The band of the antisymmetric C-H stretch of CH2 bonded to C and Si (mixed with the antisymmetric C-H stretch of CH2 bonded to two C; one mode per cell) at the reacting site after the step O-H* + Si(nPr)Cl3 → O-Si(nPr)Cl2* + HCl on hydroxylated (-111) face of monoclinic-phase HfO2 with singly coordinated OH at 2.3 nm⁻² and bridging OH at 2.3 nm⁻² (1.3 nm² surface cell) was studied in rev-vdW-DF2 (remark: such values missed their lab check in r2SCAN+rVV10; the product may have lower forms), where its harmonic frequency equals 2976 cm⁻¹.
Within RPBE//rev-vdW-DF2, the reaction MoO2F2(g) + 1/3 CH3CH(CH3)OH(g) → Mo(s) + CO2(g) + 1/3 H2O(g) + 2 HF(g) (remark: this method missed its lab check, putting depositions too far uphill) is found to have an electronic contribution to the reaction energy of 1.87 eV, a Gibbs free energy of reaction at 200 °C and 1 bar partial pressure of each gas of 0.62 eV, a Gibbs free energy of reaction at 300 °C and 1 bar partial pressure of each gas of 0.37 eV and a Gibbs free energy of reaction at 400 °C and 1 bar partial pressure of each gas of 0.12 eV.